Formula	Symmetry	Case	Theory	Remark	Result
AuGaSe$_{2}$ (100) surface	No. 33	10.1 Å film	DFT (r2SCAN)	doubtful: this method may have relaxed the cell to another structure than the given one	CBM depth below vacuum 4.65 eV
SrZnBiF	No. 129	tellurium-on-bismuth substitution, 1 in 8	SevenNet-l3i5 (machine-learned potential)	doubtful: it relaxed to a cell whose proportions differ from the given one's by over 8%	substitution energy E$_{sub}$ -1.25 eV